Computed values

Calculations on Cu2ZnO4 (P-1) with DFT (r2SCAN) yield a formation energy of -0.9 eV atom⁻¹. Calculations on H6 I2 N2 Sr1 (C2/m) with r2SCAN+rVV10 yield an average volume per atom of 20 Å³/atom. With DFT (r2SCAN), we obtain for Fe2CoInN (P4/mmm) an occupation n_3d per Fe atom of 6.7, an iron 3d band centre (filled states only, Fermi level at zero) of -2.74 eV, an occupation n_3d per Co atom of 7.8, a cobalt 3d band centre (filled states only, Fermi level at zero) of -2.39 eV, an occupation n_5s per In atom of 1.2 and an indium 5s band centre (filled states only, Fermi level at zero) of -7.45 eV. Calculations on SrRh2Ga2 (P4/nmm) with DFT (r2SCAN) yield an imaginary part of the interband dielectric function at 3 eV of 8.9 and an imaginary part of the interband dielectric function at 5 eV of 3.7. Calculations on Sr2CaPt9 (R-3m) with DFT (r2SCAN) yield a real dielectric function ε1(633 nm) of -9.3 and an imaginary part of the dielectric function at 633 nm of 21. With DFT (r2SCAN), we obtain for intermetallic FeRh2Ir (Cm) a magnetic moment per atom of 0.0 Bohr magnetons per atom. With DFT (r2SCAN), we obtain for the rubidium scandium chromium oxide RbScCr2O8 (Pnma) a mh* (∥ b) of 3.2 m_0 and a hole effective mass along the c axis of 44 m_0. With DFT (r2SCAN), we obtain for the niobium nickel phosphide NbNi3P2 (Pm) a minimum Ni–P interatomic distance of 2.14 Å and a minimum Nb–P interatomic distance of 2.49 Å. Calculations on C6H16CoN10O8 (P-1) with r2SCAN+rVV10 yield a stiffness coefficient c11 of 61.9 GPa, a stiffness coefficient c12 of 16.8 GPa, a stiffness coefficient c13 of 28.1 GPa, a stiffness coefficient c22 of 36.5 GPa, a stiffness coefficient c23 of 23.2 GPa and a stiffness coefficient c33 of 62.0 GPa. With r2SCAN+rVV10, we obtain for Ge3 Pb1 S4 (Pm) a density of states effective mass of holes of 1.3 m_0, a 300 K effective density of valence-band states NV of 3.9e+19 cm^-3 and an energy separation between the two highest valence bands of 0.37 eV. With r2SCAN+rVV10, we obtain for Am1 H5 N1 O10 P3 (P-1) a minimum H–O interatomic distance of 1.01 Å, a minimum N–H interatomic distance of 1.02 Å, a minimum P–O interatomic distance of 1.49 Å and a minimum Am–O interatomic distance of 2.37 Å. Calculations on B3 O6 Sc1 (C2) with r2SCAN shifted to the HSE06 gap yield a nb(589 nm) of 1.60, a real part of the refractive index at 589 nm with the electric field 24° off the a axis of 1.61 and a principal refractive index at 589 nm (axis inclined 19° to c) of 1.70. With r2SCAN+rVV10, we obtain for the barium cerium uranium sulfide BaCeUS6 (P-31c) a principal component of the electric field gradient at the uranium site of 1.09 ×10²¹ V/m², an asymmetry parameter of the electric field gradient at U of 0.00, a principal component of the electric field gradient at the sulfur site of 0.83 ×10²¹ V/m², an asymmetry parameter of the electric field gradient at S of 0.90, a S quadrupolar coupling constant CQ (absolute value) of 1.40 MHz and a highest ν_NQR(S) of 0.789 MHz. With DFT (r2SCAN), we obtain for the cesium plutonium fluoride Cs4PuF7 (C2/m) an effective mass of electrons of 23.00 m_0. With DFT (r2SCAN), we obtain for the strontium tungsten oxide Sr3W2O9 (C2/c) an energy separation between the two highest valence bands of 0.00 eV. Calculations on Zr2WSi2 (P4/mbm) with DFT (r2SCAN) yield an imaginary part of the interband dielectric function at 0.5 eV of 63, an imaginary part of the interband dielectric function at 0.75 eV of 38, an imaginary part of the interband dielectric function at 1 eV of 32, an imaginary part of the interband dielectric function at 1.25 eV of 34, an imaginary part of the interband dielectric function at 1.5 eV of 30 and an imaginary part of the interband dielectric function at 2 eV of 20. With DFT (r2SCAN), we obtain for intermetallic Sr3Zn4Ga4 (Immm) a wavelength of the dip in R(λ) of 430 nm and a reflectance R(λ_dip) of 43 %. Calculations on Al2 Mg2 S3 Te2 (P-3m1) with r2SCAN+rVV10 yield a modulus of rigidity (G) of 21.5 GPa, a modulus of elasticity of 54.0 GPa, a Poisson's ratio ν of 0.25, a density ρ of 3.49 g/cm3, a hydrostatic bulk modulus of 34.1 GPa and a universal elastic anisotropy index of 1.3. Calculations on the lanthanum indium sulfide La5InS8 (I-4) with DFT (r2SCAN) yield an energy separation between the two highest valence bands of 1.46 eV. Calculations on the cesium yttrium zinc selenide CsYZnSe3 (Cmcm) with r2SCAN+rVV10 yield an effective electron mass in the a direction of 0.28 m_0, an effective electron mass in the c direction of 1.3 m_0 and an electron effective mass along the b axis of 2.4 m_0. With DFT (r2SCAN), we obtain for the magnesium palladium antimonide MgPd2Sb (P4/mmm) a N(EF) of 0.33 per eV per atom. With DFT (r2SCAN), we obtain for intermetallic LaYPd4 (F-43m) a formation energy of -0.8 eV atom⁻¹. Calculations on the yttrium nickel silicide Y2Ni2Si3 (Cmcm) with DFT (r2SCAN) yield an unscreened Drude plasma energy of 2.35 eV, a minimum principal-axis bare plasma energy ħω_p,min of 1.92 eV, a lowest-energy plasmon of 16.59 eV, a solar absorptivity of the opaque material of 49 %, a VLT (10 nm film) of 24 % and a width of the energy range where the principal components of Re ε differ in sign of 0.00 eV. With DFT (r2SCAN), we obtain for intermetallic CrPt6Cu (Fm-3m) a calculated bandgap of 0.0 eV.